First-principles data

LuF3 (P-3c1), (01-12) face by DFT (r2SCAN) -> surface energy γ 0.8 J/m²
Be3B13N15 (R3m) by DFT (r2SCAN) -> volume 6 Å³ per atom
Ba16Al8SnSb7S39Cl (Cm) by DD-r2SCANH with spin-orbit coupling -> calculated bandgap energy 2.5 eV
BaBe4SnO7 (P6_3mc), Va_O⁰, under oxygen-rich conditions by r2SCAN+rVV10 -> formation enthalpy 5.8 eV
BiCu31O48 (R3) by r2SCAN+U (remark: the magnetic order is undecided) -> maximum on-site magnetic moment 0.89 Bohr magnetons, magnetization 0.00 T, unsigned degree of spin polarisation at EF 99 %, FM stabilisation energy against the most favourable competing order -49 meV per magnetic atom
LaSn (Cmcm) by DFT (r2SCAN) -> crystallographic density Dx 6.65 g/cc, decomposition energy (negative if stable) -21 meV atom⁻¹, cohesive energy per atom 4.52 eV atom⁻¹, D(EF) 0.60 per eV per atom
K7AsS2 (Cmcm) by an optimally tuned hybrid (PBE-based, with a spin-orbit correction) -> calculated lowest direct band gap minus fundamental band gap from the optimally tuned hybrid 0.03 eV
Sr3SiO (Pnma), (1 1 0) face by DFT (r2SCAN) -> surface energy γ 0.8 J/m²
MnFeSi2As2 (C2/m) by DFT (r2SCAN) -> maximum on-site magnetic moment 3.93 Bohr magnetons, magnetization 0.00 T, unsigned degree of spin polarisation at EF 0.00 %, FM stabilisation energy against the most favourable competing order -48 meV per magnetic atom
SrHgTe2 (P3m1) by r2SCAN+rVV10 -> volume 37 Å³ per atom
Ag6Re2O8TeSe (P2_1) by DFT (r2SCAN) -> magnetic moment per atom 0.0 μB/atom
In3TaTe4 (I-43m), (1 1 0) face by DFT (r2SCAN) (remark: may be polar) -> surface energy γ 0.3 J/m²
Si6C6H7 (Cc) by DD-r2SCANH -> DD-r2SCANH minimum direct gap minus fundamental gap 0.13 eV
BiRh2Te3 (P-3m1) by r2SCAN+D4 -> average surface energy of the equilibrium crystal shape 0.59 J/m², relative area of the most exposed facet family in the Wulff construction 50 %, ECS flatness 2.44, elongation of the equilibrium morphology 1, Wulff shape sphericity Ψ 0.81, formation energy ΔEf for a 5 nm crystallite -0.260 eV atom⁻¹
Ni3CuH (Pm-3m) by DFT (r2SCAN) -> volume 9 Å³ per atom
LiCd3InS5 (Pm) by hybrid DFT (HSE06) -> calculated bandgap energy 2.0 eV
Mg7In2 (P-31m) by DFT (r2SCAN) -> volume 23 Å³ per atom
Al2GeTe (I-42d), (2 1 1) face by r2SCAN+rVV10 -> surface energy γ 0.8 J/m²
NaBiS2 (C2/c) by r2SCAN+rVV10 -> heat of formation -0.9 eV atom⁻¹
spinel Lu2MgS4 by HSEsol -> heat of formation -2.1 eV atom⁻¹
BiGa2S4 (P4/nnc), (1 0 1) face by DFT (r2SCAN) -> surface energy γ 0.4 J/m²
NaTeOF5 (P-1) by r2SCAN+rVV10 -> bulk modulus B0 18 GPa
Pd4AsS7 (P21) by DFT (r2SCAN) -> bulk modulus B0 57 GPa
Cd3Sn2TeI4Br4 (P3m1) by G0W0 from r2SCAN (with r2SCAN's spin-orbit coupling added) -> calculated min. direct gap (G0W0, incl. SOC) 1.34 eV, calculated Eg,dir − Eg (G0W0+SOC) 0.34 eV
K4LiMg2GaAs4 (I-42m) by r2SCAN+rVV10 -> modulus of rigidity 19 GPa, Young's modulus E 48 GPa
ThTi2O6 (P-31m), neutral O vacancy by DFT (r2SCAN) -> change in net magnetic moment per vacancy 0.00 Bohr magnetons
PbYIO6 (P-31c) by hybrid DFT (HSE06) -> calculated Eg^dir 3.25 eV
LiCa2ZnN (P4/mmm) by DFT (r2SCAN) -> maximum on-site magnetic moment 0.16 Bohr magnetons, magnetization 0.00 T, unsigned degree of spin polarisation at EF 0.00 %, FM stabilisation energy against the most favourable competing order -25 meV per magnetic atom
K8FeW3O16 (P2/m) by r2SCAN+U -> volume 18 Å³ per atom
YZnF5 (C2/c) by DFT (r2SCAN) -> ε_elec from r2SCAN 2.21
HfCo5 (F-43m), (3 3 1) face by DFT (r2SCAN) -> surface energy γ 2.5 J/m²
Ru2TiSi (Fm-3m), (1 0 0) face by DFT (r2SCAN) -> surface energy γ 3.1 J/m²